| formula | case | method | remark | isotropic ¹⁴N hyperfine coupling a [MHz] | axial ¹⁴N hyperfine coupling b (A∥ = a + 2b) [MHz] |
|---|---|---|---|---|---|
| beta-Si3N4 | vacancy-Ti pair (V_N–Ti_Si), charge -2, spin 1/2, on the N site with 3 Si at a mean 1.74 Å, about Cs symmetry, nucleus: N with 2 Si at 1.67 to 1.68 Å and 1 Ti at 2.00 Å, 2.0 Å from the atom with the most spin | r2SCAN on HSE06 geometries | in a test radical the isotropic part was over 25% off the all-electron value | -4.10 | 0.69 |